Calculated properties

At the r2SCAN meta-GGA level, orthorhombic Cd3 Sn1 Te4 (No. 74) shows an E_f of -0.37 eV per atom.
In the lab, LaTe (Fm-3m) shows a formation enthalpy of -279.2 kJ/mol (298 K, Knudsen effusion mass spectrometry). At the WC level, rock salt lanthanum monotelluride (No. 225) shows an E_f of -1.61 eV per atom.